Calculated properties

formula	space group	system	functional	calculated direct band gap [eV]	expt.
zinc(II) selenide	#129	-	HSE06@PBE	2.476	ZnSe (F-43m): band gap = 2.7 eV (p-type)
ilmenite-type LN(11-20) surface	#148	5.2 Å slab	GGA-PBEsol	3.718	bulk LiNbO3 (R3c): smallest direct gap = 3.8 eV (single crystal, optical absorption)
ScAgS2	#160	-	HSE	3.063	-
ordered PbS0.8Se0.2(100) surface	#12	12.3 Å slab	GGA-PBE	0.998	-